## Ba3SrNb2O9 in P63/mmc
WC results
remark: doubtful
conduction-band effective mass: 1.59 m_0

## PbTi2SnO6 in P4mm, -0.75% biaxial strain in the (110) plane
DFT (PBEsol) results
remark: doubtful
conduction-band effective mass: 0.89 m_0

## F2 H1 P1 in P2_12_12_1
r2SCAN+D3(BJ) results
remark: doubtful
conduction-band effective mass: 0.77 m_0

## GeZrO4 in P21/m, +2% uniaxial strain along [010], other dimensions held
DFT (PBEsol) results
conduction-band effective mass: 1.18 m_0

## Cu1 H2 Na1 S2 in Pccm, +1% biaxial strain in the (010) plane
r2SCAN meta-GGA results
conduction-band effective mass: 0.41 m_0

## Al2 Ga4 In1 N8 Y1 in Pm, -2.4% uniaxial strain along [100]
DFT-LDA results
conduction-band effective mass: 0.21 m_0

## Hf1 S8 Zr3 in P-4m2
DFT (PBE) results
conduction-band effective mass: 0.20 m_0

## Al1 Li3 Sr1 Te4 in P-43m, +1% biaxial strain in the (001) plane
r2SCAN meta-GGA results
conduction-band effective mass: 0.33 m_0